## sphalerite-type CdSe, (110) surface, slab thickness = 17.2 Å
HSE06@PBE results
theoretical smallest direct gap: 1.772 eV
measured: bulk CdSe (zincblende, F-43m): band gap = 1.7 eV (300 K)

## Ga4TeSe2S in #10
PBE0@PBE results
theoretical smallest direct gap: 2.149 eV

## PbSnTe2 in R-3m, (11-20) surface, 9.0 Å film
r2SCAN results
theoretical smallest direct gap: 0.871 eV

## AgTlSe in #62, (010) surface, slab thickness = 9.2 Å
LDA results
theoretical smallest direct gap: 1.131 eV